Task: estimate the r2SCAN+rVV10 result for cubic SrO (100) covered by cubic YH2 (111) (remark: this method failed a lab check: work of separation).
Answer: ideal work of separation 0.471 J/m2

Task: estimate the r2SCAN+rVV10 result for rhombohedral RbLaO2 (10-14) covered by rock-salt NaI (110).
Answer: ideal work of separation 0.309 J/m2, shortest distance across the interface 2.25 Å and dipole potential step across the interface 0.766 eV

Task: estimate the r2SCAN+rVV10 result for orthorhombic CsS (011) covered by trigonal GeO2 (10-10).
Answer: ideal work of separation 0.893 J/m2, shortest distance across the interface 2.36 Å and dipole potential step across the interface 3.15 eV

Task: estimate the r2SCAN+rVV10 result for trigonal La2O3 (0001) covered by trigonal SrMg2As2 (0001).
Answer: ideal work of separation 1.04 J/m2, shortest distance across the interface 2.01 Å and dipole potential step across the interface 0.607 eV

Task: estimate the r2SCAN+rVV10 result for I4/mmm NbPd3(001) on Cmm2 V2MoO8(100) (remark: this method failed a lab check: work of separation).
Answer: ideal work of separation 3.02 J/m2

Q: What does r2SCAN+rVV10 give for hexagonal Ru (10-10) covered by cubic TaC (100), lattice match 2?
A: The ideal work of separation is 3.59 J/m2, the shortest distance across the interface is 2.06 Å and the work function of TaC minus that of Ru is -1.27 eV.

Task: estimate the r2SCAN+rVV10 result for bcc V (100) covered by cubic CoSi (100).
Answer: ideal work of separation 4.89 J/m2, shortest distance across the interface 2.34 Å and work function of CoSi minus that of V 0.806 eV

Task: estimate the r2SCAN+rVV10 result for P4/mmm CoPt(001) on Fm-3m SrS(100) (remark: this method failed a lab check: work of separation).
Answer: ideal work of separation 1.23 J/m2

Q: What does r2SCAN+rVV10 give for orthorhombic Sr2Ta2O7 (010) covered by cubic SrTiO3 (110)?
A: The ideal work of separation is 1.09 J/m2, the shortest distance across the interface is 2.38 Å and the dipole potential step across the interface is 0.261 eV.

Q: What does r2SCAN+rVV10 give for zinc-blende AlSb (111)B covered by hexagonal Ti (0001) (remark: this method failed a lab check: work of separation)?
A: The ideal work of separation is 3.01 J/m2.

Q: What does r2SCAN+rVV10 give for TiO2 (101) [I41/amd] covered by fcc Au (111) (remark: this method failed a lab check: work of separation)?
A: The ideal work of separation is 0.576 J/m2.

Q: What does r2SCAN+rVV10 give for orthorhombic CsPbBr3 (010) covered by hexagonal PrBr3 (10-11)?
A: The ideal work of separation is 0.313 J/m2, the shortest distance across the interface is 2.94 Å and the dipole potential step across the interface is 0.381 eV.